Simulation summary

1. gaseous PMe2(NEtMe), name: (ethylmethylamino)dimethylphosphine: PBE0-D3(BJ)//ωB97X-D3(BJ) (remark: not checked against measurements) VIE 7.94 eV, adiabatic IP 6.90 eV
2. gaseous BCl(OEt), name: chloro(ethoxo)boron: binary-encounter-Bethe (BEB) theory on G0W0 levels//ωB97X-D3(BJ) (remark: not checked against measurements) electron impact energy at maximum σ_ion 76 eV
3. bare tetragonal SrTiO3(001), SrO-ended, ordered monolayer of the phosphonic acid C12H27O3P (R-PO(OH)2 → RPO3H* + H*, R = dodecyl, H* on a surface anion), 3.3 molecules per nm², 1 per cell: r2SCAN+rVV10 on rev-vdW-DF2 geometries (remark: not checked against measurements; protons moved, so the layer isn't quite the equation's product; includes a rearrangement of the surface) average reaction energy per adsorbate (uncoated surface and gas as reference, negative = favourable) -4.25 eV
4. regular Si atom (as a self-trapping site) near the interface of SiO2 on the polar faces of 4H-SiC (model 3), 1.9 Å into the amorphous SiO2 from interface 2, the C face, (000-1), of 4H-SiC against SiO2, at a site bonded to 4 O, Fermi level at the VBM of 4H-SiC: HSE06 (remark: one site in one model; not checked against measurements) E_f(q = 0) relative to the neutral as-built site 0.00 eV
5. reaction Ru(EtCp)(dmpd)* → Ru(dmpd)* + (EtCp)* on Ru(0001) precovered with 7.5 NH per nm², 1.59 nm² cell, dmpd: 2,4-dimethylpentadienyl: rev-vdW-DF2 (remark: this method missed its lab check on clean surfaces' barriers; the layer has a lower arrangement that the search missed; DFT didn't follow the whole path; it binds differently on the clean surface; the clean surface's value is doubtful) ETS(covered) − ETS(clean), both relative to the gas phase 1.47 eV
6. SiBr4/cubic TaN(100) adsorption system (bare surface, distorted), coverage 0.65 per nm², reacted: split into SiBr2 (on N and Ta) and 2 × Br (on Ta), 2 Br-Si bonds opened: r2SCAN+rVV10 (remark: this method missed its lab check; the thin slab distorts; the surface is metastable, as it has a lower form; other products may be lower) ΔE_ads, reactive, from the gas phase (exothermic < 0) -4.98 eV
7. ZnF2(110) slab, ligand transfer F* + Zn(CH3)2 → CH3* + ZnF(CH3), which hands CH3 to a top Zn atom (originally bonded to 5 F), 1.65 nm² cell: r2SCAN+rVV10 Bader atomic charge of the reacting fluorine atom in the transition-state structure -0.78 e, Bader atomic charge of the reacting carbon atom in the transition-state structure -0.41 e
8. Pd adatom on Al(100): transition-state theory on PBEsol with r2SCAN+rVV10's prefactor (remark: the same calculation in r2SCAN+rVV10 missed its lab check on barriers; the adatom is partly embedded, or the surface buckles under it) single-path hopping rate in the most favourable direction at 25 °C 1.5e-13 s⁻¹, single-path hopping rate in the most favourable direction at 100 °C 2e-08 s⁻¹, single-path hopping rate in the most favourable direction at 250 °C 0.014 s⁻¹, single-path hopping rate in the most favourable direction at 400 °C 25 s⁻¹
9. diamond (carbon), Au on a lattice site, net spin 2 μB at charge +1 and 3 μB at charge 0: DD-r2SCAN (remark: the spin is unsure) (0/+) charge transition level above the VBM 1.78 eV, donor ionization energy (0/+) 3.80 eV
10. reaction Al(C2H5)3* + CuI* → Al(C2H5)3I* + Cu* on Al/Cu-terminated θ-CuAl2(101): r2SCAN+rVV10//rev-vdW-DF2 (remark: the same calculation in rev-vdW-DF2 missed its lab check; only an estimate, as no saddle converged) activation energy relative to the separately adsorbed reactants 1.45 eV
11. a single Pt adatom at an A step (with a square microfacet) of Co(0001): RPBE (remark: the same calculation in r2SCAN+rVV10 missed its lab check on barriers; a lower route may have been missed) push-out barrier for step descent, from the upper edge 0.304 eV
12. hydroxyl-covered wurtzite-type ZnO(0001) bearing 5.6 bridge-bonded OH groups per square nanometer, surface Zn atom (bonded to 3 O, and to N of the adsorbate; 1.2 Å below the adsorbate-free surface's top heavy atom; one of 2 alike) beside the adsorbed product of the step O-H* + Sn(tBu)(NMe2)3 → O-Sn(tBu)(NMe2)2* + HNMe2, coverage 0.92 per nm²: r2SCAN ΔSCF on r2SCAN+rVV10 geometries (remark: its lab check passed, but had no case like this; the slab has an unscreened polarization field; the product may have lower forms) final-state contribution to the Zn 2p3/2 core-level shift relative to the substrate peak -0.05 eV
13. amorphous indium-zinc oxide (5:1 In:Zn), O atom (bonded to 3 In and 1 Zn; 2.97 Å from the defect) at an O vacancy (charge +2; the missing O was bonded to 4 In; nearest metals In at 2.2 Å, In at 2.2 Å, In at 2.4 Å, In at 2.4 Å and In at 3.0 Å): HSE06 on r2SCAN geometries (remark: such values missed their lab check; a learned potential made the glass) C_Q (e²qQ/h) of ¹⁷O 4.22 MHz
14. ligand redistribution Rh(CH2CHCH2)3(g) + Zn(C2H5)2(g) → Rh(CH2CHCH2)2(C2H5)(g) + Zn(CH2CHCH2)(C2H5)(g): transition-state theory with Eckart tunneling on ωB97M-V//ωB97X-D3(BJ) (remark: not checked against measurements; part of the path wasn't followed, so the barrier may be higher; a lower saddle may exist) log10 P_rxn (per collision, T = 100 °C, high-pressure limit) -12.2, log10 P_rxn (per collision, T = 200 °C, high-pressure limit) -11.2, log10 P_rxn (per collision, T = 300 °C, high-pressure limit) -10.5, log10 P_rxn (per collision, T = 400 °C, high-pressure limit) -10.0
15. gaseous GeH3Ph, name: phenylgermane: binary-encounter-Bethe (BEB) theory on G0W0 levels//ωB97X-D3(BJ) (remark: not checked against measurements) electron impact energy at maximum σ_ion 68 eV
16. adsorbed CH3 on Si-terminated NbSi2(10-12) carrying 3.9 pre-adsorbed Cl per nm², 1.53 nm² cell: rev-vdW-DF2 (remark: this method missed its lab check on clean surfaces) adsorption energy (negative values indicate binding) -2.53 eV, E_ads − E_ads(clean surface), positive if weaker 0.03 eV
17. ZnSe:Na (F-43m, [Na] = 1.4×10²¹ cm⁻³, 6.25% of the Zn sublattice), periodic array of neutral dopants, at the undoped r2SCAN lattice, no spin-orbit coupling: r2SCAN (remark: the same calculation in HSE06 missed its lab check) absorption-edge blueshift of the pristine host in the rigid-band approximation (RBA) at equivalent hole doping 0.428 eV, conductivity effective mass of the undoped host with the same number of holes in the rigid-band model 0.717 m₀, unscreened plasma frequency ħω_p (rigid-band model of the undoped host, same hole density) 1.63 eV
18. dipalladium silicide in P-62m, Os impurity, rich limits set by the pure elements or spontaneous vacancies, ignoring other compounds: PBEsol on r2SCAN geometries (remark: not checked against measurements; this route is in doubt) equilibrium activation energy for diffusion by the interstitial mechanism, relative to its most stable site (Pd-rich limit) 2.82 eV, equilibrium activation energy for diffusion by the interstitial mechanism, relative to its most stable site (Si-rich limit) 3.96 eV
19. fluorinated monoclinic HfO2(-111) at a coverage of 18.3 F nm⁻², one impact of a neutral 50 eV Kr atom, incident along the normal, on a line that passes 1.14 Å from F 1.0 Å above the top and 1.30 Å from Hf 0.5 Å below the top, slab at 0 K, depths below the host's highest atom, negative above it: r2SCAN molecular dynamics (remark: one trajectory, not a mean) ΔPE at 1.2 fs -0.02 eV, ΔPE at 7.3 fs 0.11 eV, ΔPE at 13.4 fs 1.36 eV, ΔPE at 19.6 fs 5.78 eV, ΔPE at 26.4 fs 7.88 eV, ΔPE at 34.1 fs 18.17 eV
20. Ta2C in P-3m1, interstitial F, most stable site, F next to 4 Ta, F taken from HF with release of H2: r2SCAN+rVV10 on rescaled r2SCAN geometries (remark: not checked against measurements) solution energy without ZPE correction 1.76 eV, E_sol incl. r2SCAN ZPE 1.75 eV
21. the aqueous oxidation of the Si-Si bond of SiH(SiH3)(OH)-SiH3 (a cluster model of silicon) by H2O2 with NH3, 3 further explicit waters, etchant at 1 mol/L, its parts already together, multistep oxidation: B3LYP-D4/C-PCM (remark: this method missed its lab check) free energy rise between the two structures that determine the ωB97M-V barrier (25 °C) 52.2 kJ/mol
22. amorphous indium-gallium oxide (1:1 In:Ga), O atom (bonded to 3 In and 1 Ga; 3.83 Å from the defect) at two interstitial H from a split H2 (charge 0; as one H on metal and a hydroxyl; the metals nearest to either H are In at 1.8 Å, Ga at 2.3 Å, In at 2.7 Å, In at 2.7 Å and In at 2.8 Å): r2SCAN (remark: not checked against measurements; a learned potential made the glass; with the core hole its sign may differ) initial-state O 1s core-level shift (CLS) from the mean O binding energy in the defect-free film 0.84 eV, defect-induced initial-state shift in the O 1s binding energy of the same atom 0.21 eV
23. metal-ferroelectric-metal stack of (111)-oriented Pca2_1 Hf0.5Zr0.5O2 and Ir(111) electrodes at zero bias, 6 cation planes thick, ordered alloy, fcc Ir strained to fit the film, abrupt single-domain model, polarization counted from cubic fluorite, with 1/2 H added for each outermost cation at its top interface, at the top electrode: TASK on r2SCAN+rVV10 geometries (remark: the same calculation in r2SCAN+rVV10 missed its lab check; includes any change in the interface's bonding) n-type Schottky barrier for P away from the electrode relative to P toward it 0.23 eV
24. Mg-doped InSb (F-43m, 2.3×10²⁰ cm⁻³, 1.56% of In sites substituted), periodic array of neutral dopants, at the undoped r2SCAN+rVV10 lattice, no spin-orbit coupling: LAK on r2SCAN geometries (remark: the same calculation in HSE06 missed its lab check) computed ΔEg (undoped host, same hole density, jellium background) -0.001 eV, shift of the absorption edge to higher energy in the dopant-free host with the same number of holes in jellium 0.268 eV, hole effective mass from the plasma frequency (undoped host in jellium, same p) 0.371 m₀, unscreened plasma frequency ħω_p (undoped host, same hole density, compensating jellium) 0.915 eV